Calculated properties

## rock-salt SrS in Fm-3m, +2.4% uniaxial strain along [111]
LDA results
electron effective mass m*: 0.39 m_e

## Ga3BP4 in P-43m
PBE results
electron effective mass m*: 0.28 m_e

## c-BAs, at 6 GPa
LDA results
electron effective mass m*: 0.29 m_e

## YGaN2 in P3m1, -0.75% biaxial strain in the (11-20) plane
mBJ results
electron effective mass m*: 0.23 m_e

## B4SbP3 in P-43m
PBEsol results
electron effective mass m*: 0.29 m_e

## CaCN2 in R-3m, at 8 GPa
PBEsol results
electron effective mass m*: 0.73 m_e

## KLiTe in P4/nmm, at 1 GPa
mBJ+SOC results
electron effective mass m*: 0.71 m_e

## MgZn2O3 in I-4m2, +3% uniaxial strain along [001]
RPBE+D3 results
electron effective mass m*: 0.23 m_e

## Al3P2Sb in I-4m2
PBEsol results
remark: doubtful
electron effective mass m*: 0.32 m_e

## T2-MgAl2C2, +1.6% biaxial strain in the (11-20) plane
SCAN results
electron effective mass m*: 0.36 m_e

## Sr3SnTe4 in Pm-3m
r2SCAN results
electron effective mass m*: 0.13 m_e

## Ba3PbSe4 in Pm-3m
PBEsol results
electron effective mass m*: 0.18 m_e

## Cu3ScGa2O6 in C2/m
LDA results
electron effective mass m*: 0.58 m_e

## PbTiO3 in P4mm, at 8 GPa
PBEsol results
remark: doubtful
electron effective mass m*: 0.67 m_e

## ScInGaN3 in P3m1
SCAN results
electron effective mass m*: 0.40 m_e

## CsBiSe2 in R-3m
PBEsol results
electron effective mass m*: 0.17 m_e

## InAlN2 in P3m1
PBEsol+D3(BJ) results
electron effective mass m*: 0.14 m_e

## calcite CaCO3, +3% uniaxial strain along [0001]
r2SCAN results
remark: doubtful
electron effective mass m*: 1.77 m_e

## InScN2 in P3m1
r2SCAN results
electron effective mass m*: 0.22 m_e

## NaNCO in R3m
mBJ results
electron effective mass m*: 0.71 m_e

## w-BN in P6_3mc, -1.6% biaxial strain in the (11-20) plane
mBJ results
electron effective mass m*: 0.43 m_e

## rock-salt SrO, -0.5% biaxial strain in the (111) plane
PBEsol results
electron effective mass m*: 0.50 m_e
experimental value: unstrained SrO (Fm-3m): electron mass = 0.77 m_e (polaron, Hall mobility)

## Zn2STe in R3m, -1.5% uniaxial strain along [0001]
GLLB-SC results
electron effective mass m*: 0.17 m_e

## famatinite InGa3As4
r2SCAN results
electron effective mass m*: 0.04 m_e